- orthorhombic Cr5Pb (space group Cmmm): SCAN (remark: doubtful: it includes the strain energy of another functional's geometry) energy of formation 0.45 eV per atom
- hexagonal CeZnIn (space group P6_3/mmc): HSE06 hybrid DFT (remark: doubtful: it includes the strain energy of another functional's geometry) energy of formation -0.47 eV per atom
- orthorhombic PbSnSe2 (space group Amm2): DFT-LDA (remark: doubtful: it includes the strain energy of another functional's geometry) energy of formation -0.44 eV per atom
- cubic La2SbSe (space group Fd-3m): AM05 (remark: doubtful: it includes the strain energy of another functional's geometry) energy of formation -1.64 eV per atom
- hexagonal YRu3AlSb (space group P-6m2): RPA@r²SCAN (remark: doubtful: it includes the strain energy of another functional's geometry) energy of formation -0.33 eV per atom
- rhombohedral K5CuP2 (space group R-3m): r2SCAN meta-GGA energy of formation -0.39 eV per atom
- rhombohedral Pb2SiC (space group R3m): HSE06 hybrid DFT energy of formation 0.70 eV per atom
- tetragonal TiTa4W5 (space group P4/mmm): r2SCAN meta-GGA energy of formation -0.05 eV per atom
- rhombohedral YGa6As7 (space group R3m): HSE06 hybrid DFT energy of formation -0.53 eV per atom
- rhombohedral PNi2GaO6 (space group R3): DFT (PBEsol) energy of formation -1.40 eV per atom
- orthorhombic NaLi2AgI4 (space group Ama2): DFT (PBEsol) energy of formation -1.10 eV per atom
- PbAl2ZrO6 (space group R32): r2SCAN meta-GGA energy of formation -2.79 eV per atom
- cubic Ba2FeH6 (space group Fm-3m): r2SCAN meta-GGA energy of formation -0.54 eV per atom
- orthorhombic Ca2AgSbS4 (space group Imma), Imma chemical order, 62% hetero-pairs: MACE-MPA-0 (machine-learned potential) energy of formation -1.10 eV per atom
- rhombohedral Pb2CdSn2S5 (space group R-3m): PET-OMat-S (machine-learned potential) energy of formation -0.48 eV per atom
- Hf6WSi (space group Pm-3): MS-PBEl energy of formation -0.01 eV per atom
- orthorhombic Y2Sc2BiS3 (space group Cmmm): vdW-DF-cx energy of formation -1.89 eV per atom
- rhombohedral In3Ga5P6As2 (space group R3m): PET-OMAD-S (machine-learned potential) energy of formation -0.28 eV per atom
- Sc2Ag (space group I4/mmm): RPA@PBEsol (remark: doubtful: it includes the strain energy of another functional's geometry) energy of formation -0.16 eV per atom
- rhombohedral Y4SeO2 (space group R-3m): r2SCAN meta-GGA energy of formation -2.25 eV per atom
- Cu2SnTe3 (space group Cc), P1 order: PET-OMat-S (machine-learned potential) energy of formation -0.15 eV per atom [measured: Cu2SnTe3 (phase not stated): formation enthalpy = -118.7 kJ/mol (298 K, EMF)]
- GdCu2Al3 (space group P6/mmm): r2SCAN meta-GGA energy of formation -0.47 eV per atom
- trigonal SrSiVBiO8 (space group P3): HSE06 hybrid DFT (remark: doubtful: it includes the strain energy of another functional's geometry) energy of formation -2.04 eV per atom
- trigonal ZrTiSe2Te2 (space group P-3m1): r²SCAN+rVV10 energy of formation -1.13 eV per atom
- In5AlP5Sb (space group P3m1): DFT (PBEsol) energy of formation -0.19 eV per atom
- tetragonal MgLi2GeS4 (space group I-42m): HSE06 hybrid DFT energy of formation -1.14 eV per atom
- orthorhombic Hf4Mn (space group Ibam): r2SCAN meta-GGA (remark: doubtful: it includes the strain energy of another functional's geometry) energy of formation 0.09 eV per atom
- hexagonal YSeF (space group P6_3/mmc): DFT (PBEsol) energy of formation -2.87 eV per atom
- OF2 (space group Fm-3m): vdW-DF-cx energy of formation 1.04 eV per atom
- monoclinic Mo2VSe6 (space group C2/m): optB88-vdW (remark: doubtful: it includes the strain energy of another functional's geometry) energy of formation -0.61 eV per atom
- monoclinic Ag5SbTe4 (space group C2/m): r2SCAN meta-GGA energy of formation -0.01 eV per atom
- orthorhombic La2Co2PbGe3Si2 (space group Ima2): DFT-LDA (remark: doubtful: it includes the strain energy of another functional's geometry) energy of formation -0.52 eV per atom